DFT results

HISS run on Ge dangling bond (backed by two O and one Ge) with added F near the interface of GeO2 on Ge(001) (model 2), 1.2 Å from interface 1 on the amorphous GeO2 side (remark: one site in one model; shallow levels aren't counted; a lower structure may be missing) finished: Fermi-level-independent charge state within the band gap of Ge = 0.00 e